Computed values

We ran transition-state theory on rev-vdW-DF2//r2SCAN+rVV10 (no better than guessing on published processes) on the initial uptake of tetrakis(tert-butoxo)hafnium after the inhibitor butanal (100 Pa; a full layer wherever it stays) on bare Ru(0001) versus amorphous HfO2 with 6.7 OH per nm² (precursor at 10 Pa) (remark: this method missed its lab check on sticking probabilities; first steps on ideal surfaces, not a film's selectivity; one patch of a glass that a learned potential made; this approach missed its lab check on selectivity; uptake on HfO2 is rough; uptake on Ru(0001) may be too high) and found that its log10 of the uptake rate on Ru(0001) over that on HfO2 (150 °C) is -19.5, its log10 of the uptake rate on Ru(0001) over that on HfO2 (250 °C) is -17.6 and its log10 of the uptake rate on Ru(0001) over that on HfO2 (350 °C) is -16.0.

We ran HSE06+rVV10 on r2SCAN+rVV10 geometries on one Re adatom on free-standing monolayer h-BN with a four-atom hole (one N and its three neighbours) whose 6 rim atoms are replaced by O (remark: the same calculation in r2SCAN+rVV10 missed its lab check) and found that its energy relative to an adatom on the pristine sheet (at its deepest site) is -0.07 eV and its energy relative to an adatom on the pristine sheet (at the transition state for passing through) is 1.50 eV.